Calculated properties

AgBiTe2 (space group R-3m), started as P-3m1 by r²SCAN+rVV10 => E − E(R3m) -192.0 meV atom⁻¹
rhombohedral ordered SnS$_{0.4}$Se$_{0.4}$Te$_{0.2}$ (space group No. 160), -0.8% biaxial strain in the (10-10) plane by hybrid DFT (HSE06) (remark: doubtful: the cells may differ in a second way, such as a distortion that only some of them made, so their differences needn't come from the stated change) => calculated E$_{g}$ 0.2 eV